DFT results

With DFT (PBEsol), we obtain for CaIrO3-type Al2O3 a conduction-band effective mass of 0.35 m₀. Calculations on Pb4GeSe2Te3 (I4mm, no. 107) with DFT (PBEsol) yield a conduction-band effective mass of 0.47 m₀.